[harmonic transition-state theory on RPBE//rev-vdW-DF2] splitting of surface-bound Si2H6 into 2 surface-bound SiH3 fragments on molybdenum(321) with a pre-existing silicon coverage of 5.4 atoms per nm², periodic surface cell of 1.11 square nanometres (remark: an adsorbate has partly split; it may split as it lands; the barrier may be far too high, as the top wasn't joined to the reactant; no saddle, as the path falls straight to the products; further bonds break past the saddle): log10 kf(200 °C) in s⁻¹ = 4.2, log10 kf(300 °C) in s⁻¹ = 5.6, log10 kf(400 °C) in s⁻¹ = 6.7
[harmonic transition-state theory on r2SCAN+rVV10//rev-vdW-DF2] the reaction CCCHO* → CCCO* + H* on Rh(100) (remark: the same calculation in rev-vdW-DF2 missed its lab check on barriers): log10 kf(200 °C) in s⁻¹ = 4.1, log10 kf(300 °C) in s⁻¹ = 5.9, log10 kf(400 °C) in s⁻¹ = 7.2, log10 of the reverse reaction rate per site in s⁻¹ at unit coverages and 300 °C = 4.9
[harmonic transition-state theory on optB88-vdW//rev-vdW-DF2] Al(N(CH3)2)2(EtCp)(a) → Al(N(CH3)2)(EtCp)(a) + N(CH3)2(a) on aluminum-terminated RuAl(100) (remark: the same calculation in rev-vdW-DF2 missed its lab check on barriers; an adsorbate's ring lies on the surface, and has nearly left its metal): log10 kf(200 °C) in s⁻¹ = 4.5, log10 kf(300 °C) in s⁻¹ = 6.1, log10 kf(400 °C) in s⁻¹ = 7.2
[harmonic transition-state theory on RPBE//rev-vdW-DF2] the reaction NH3* → NH2* + H* on Ir(111) precovered with 1.2 (Cp) per nm², 1.61 nm² cell: log10 kf(200 °C) in s⁻¹ = 1.3, log10 kf(300 °C) in s⁻¹ = 3.3, log10 kf(400 °C) in s⁻¹ = 4.7, log10 of the reverse reaction rate per site in s⁻¹ at unit coverages and 300 °C = 6.5
[harmonic transition-state theory on RPBE//rev-vdW-DF2] CH3OH* → CH3O* + H* on Ru(0001) precovered with 5.9 CO/nm², periodic surface cell of 1.02 square nanometres: log10 kf(200 °C) in s⁻¹ = 3.7, log10 kf(300 °C) in s⁻¹ = 5.3, log10 kf(400 °C) in s⁻¹ = 6.5, log10 of the reverse reaction rate per site in s⁻¹ at unit coverages and 300 °C = 2.6
[harmonic transition-state theory on rev-vdW-DF2] the reaction Al(CH3CH(CH2)CH3)(MeCp)* → Al(CH3CH(CH2)CH3)* + (MeCp)* on Al/Sc-terminated Al3Sc(111) (remark: this method missed its lab check on barriers; no saddle, as the path falls straight to the products): log10 kf(200 °C) in s⁻¹ = 10.6, log10 kf(300 °C) in s⁻¹ = 10.9, log10 kf(400 °C) in s⁻¹ = 11.0, log10 of the reverse reaction rate per site in s⁻¹ at unit coverages and 300 °C = 3.5
[harmonic transition-state theory on RPBE//rev-vdW-DF2] reaction Ni(iPr-amd)2* → Ni(CH3CH(CH3)NC(CH3)NC(CH3)CH3)(iPr-amd)* + H* on Al/Ni-terminated NiAl(110) precovered with 12.2 Al per nm², 1.64 nm² cell, iPr-amd: N,N'-diisopropylacetamidinate (remark: the surface itself rearranges; may be too fast, as any rise to the separated fragments isn't counted): log10 kf(200 °C) in s⁻¹ = 4.6, log10 kf(300 °C) in s⁻¹ = 6.2, log10 kf(400 °C) in s⁻¹ = 7.2, log10 of the reaction probability per gas-surface collision at 300 °C = -10.6
[harmonic transition-state theory on RPBE//rev-vdW-DF2] CH3C(O)O(ads) → CH3CO(ads) + O(ads) on the Pt(111) surface: log10 kf(200 °C) in s⁻¹ = -6.7, log10 kf(300 °C) in s⁻¹ = -3.5, log10 kf(400 °C) in s⁻¹ = -1.1, log10 of the reverse reaction rate per site in s⁻¹ at unit coverages and 300 °C = 4.6